Task: estimate the r²SCAN result for PtNiSi2 in Pmc21 (remark: doubtful: it includes the strain energy of another functional's geometry).
Answer: formation energy -0.6 eV/atom

Task: estimate the r²SCAN result for an atomically thin sheet of Ge3H (Br substitution at the outermost H sites).
Answer: ionization potential 5.6 eV

When Pd2Si (P-62m) is measured, the work function is 5.1 eV (approximate mid-value of reported values).
Q: What does GGA-PBEsol give for the (10-10) surface of Pd2Si in P-62m (16.8 Å film)?
A: The work function is 4.8 eV.

Q: What does SevenNet-l3i5 (machine-learned potential) give for In5GaPAs5 in Cm?
A: The volume is 28 Å³/atom.

Q: What does GGA-PBE give for Al3GaAs4 in P-43m?
A: The hole mass (harmonic mean over directions) is 0.182 m_e.

Task: estimate the GGA-PBEsol result for aluminum substituting for zinc (AlZn) in ZnN2O6 in Pa-3 (sublattice concentration 1/4).
Answer: lattice constant a 7.399 Å, mean distance from the doped site to its 6 nearest neighbours 1.904 Å and change in volume per atom -3.981 %

Task: estimate the r²SCAN result for tungsten substituting for zirconium (WZr) in ZrOs2 in P63/mmc (sublattice concentration 1/12).
Answer: substitution energy 2.4 eV

Task: estimate the LDA result for an atomically thin sheet of NbSnS3Se in Cm (1 ML).
Answer: density of states within about 0.2 eV of the Fermi level 0.211 states/eV per atom

Task: estimate the PBE+D3(BJ) result for a neutral tungsten vacancy (VW) (site 2 of 2) in W2MoReS8 in Pmm2 (24-atom simulation cell, with respect to the elemental phases) (remark: doubtful: the cells may differ in a second way, such as a distortion that only some of them made, so their differences needn't come from the stated change).
Answer: formation energy 6.0 eV

Q: What does GGA-PBE give for Se substituting for S (site 1 of 2) in 3R-WS2 in R3m (1 in 24) (remark: doubtful: it includes the strain energy of another functional's geometry)?
A: The substitution energy is 0.4 eV.

Task: estimate the CHGNet 0.3.0 (machine-learned potential) result for the CoAg (11-20) surface in P-6m2 (d_slab = 6.8 Å).
Answer: surface energy 0.7 J/m2

Task: estimate the GGA-PBE result for a neutral Ga vacancy (site 1 of 2) in InGa2N3 in P63mc (36-atom cell).
Answer: mean outward shift of the defect site's first shell of neighbours 0.373 Å and largest shift of a host atom 0.420 Å

Task: estimate the GGA-PBE result for the (111) surface of Au in Im-3m (7.5 Å film).
Answer: density of states within about 0.2 eV of the Fermi level 0.307 states/eV per atom

Task: estimate the PET-OMAD-S (machine-learned potential) result for Ru3Rh in Pm-3m.
Answer: formation energy 0.1 eV/atom

Task: estimate the SevenNet-l3i5 (machine-learned potential) result for CeNi2SiGe in I4mm.
Answer: shear modulus (Hill average) 45.67 GPa, Young's modulus (Hill average) 121.9 GPa, elastic constant C11 191.2 GPa, elastic constant C12 69.89 GPa, elastic constant C13 103.6 GPa and elastic constant C33 171.2 GPa

Q: What does PW91 give for YGaO3 in R-3c?
A: The calculated band gap is 3.6 eV.

Q: What does r²SCAN give for a neutral Zr vacancy (site 2 of 2) in HfZr2Ti2N5 in Cm (30-atom cell)?
A: The mean outward shift of the defect site's first shell of neighbours is 0.071 Å and the largest shift of a host atom is 0.212 Å.

Task: estimate the PBE0 result for KLaO2 in R-3m.
Answer: calculated widest gap near the Fermi level 6.003 eV and calculated gap between filled and empty levels 6.003 eV

Measurements on AlP (F-43m) find a band gap of 2.45 eV (zincblende, 298 K, indirect).
Q: What does GGA-PBE give for zinc-blende AlP in F-43m?
A: The calculated band gap is 1.6 eV.

Task: estimate the LDA result for Au3Mg2 in P-3m1.
Answer: density of states within about 0.4 eV of the Fermi level 0.335 states/eV per atom

Q: What does r²SCAN give for a neutral Pt-on-Ir antisite in IrPt in R-3m (32-atom cell)?
A: The density of states within about 0.4 eV of the Fermi level is 1.262 states/eV per atom.

Task: estimate the PBE+D3(BJ) result for an atomically thin sheet of As2Se3 in C2/m (thickness of 4 layers).
Answer: cleavage energy 0.5 J/m2

Task: estimate the AM05 result for the Na3N (11-20) surface in P6/mmm (d_slab = 8.9 Å).
Answer: surface energy 0.3 J/m2

Q: What does GGA-PBE give for gallium substituting for mercury (GaHg) in Cd2HgZnTe4 in I-4 (sublattice concentration 1/4)?
A: The lattice constant a is 6.525 Å, the lattice constant c is 12.99 Å, the mean distance from the doped site to its 4 nearest neighbours is 2.817 Å and the change in volume per atom is -0.007 %.

Task: estimate the optB88-vdW result for a neutral germanium-on-cobalt antisite defect (GeCo) in CoNiGe4 in R-3m (24-atom simulation cell, with respect to the elemental phases) (remark: doubtful: it includes the strain energy of another functional's geometry).
Answer: formation energy 2.8 eV

Task: estimate the GGA-PBEsol result for a (110) film of LiRuGa2 (about 11 Å thick, with Si for the outermost Ga).
Answer: density of states within about 0.2 eV of the Fermi level 0.432 states/eV per atom

Task: estimate the LDA result for a neutral nickel vacancy (VNi) in Ni3N in P6322 (24-atom host supercell, Ni-rich regime) (remark: doubtful: it includes the strain energy of another functional's geometry).
Answer: formation energy 1.4 eV

Task: estimate the r²SCAN+D3(BJ) result for Ga4SeS3 in Cm.
Answer: lattice constant a 15.76 Å, lattice constant b 3.631 Å, lattice constant c 6.283 Å, density 4.231 g/cm³, mean distance to the nearest neighbour 2.346 Å and β of the conventional cell 97.57 °

Task: estimate the r²SCAN+D3(BJ) result for bismuth substituting for selenium (BiSe) (site 3 of 4) in Hf2ZrTiSe8 in P-3m1 (doped with 12.5% bismuth).
Answer: density of states within about 0.4 eV of the Fermi level 0.241 states/eV per atom

Task: estimate the GGA-PBE result for the (110) surface of B2 MgY in Pm-3m (13.4 Å film).
Answer: mean distance to the nearest neighbour 3.252 Å, distance between the film's outermost nuclei 10.90 Å and shortest distance between two atoms 3.206 Å

Task: estimate the PET-OMat-S (machine-learned potential) result for Cd substituting for Al in LaYAl2O6 in R32 (1 in 8).
Answer: substitution energy 7.2 eV

Q: What does HSEsol give for the Y3C2I (11-20) surface in P-3m1 (d_slab = 5.6 Å)?
A: The calculated smallest direct gap is 0.444 eV.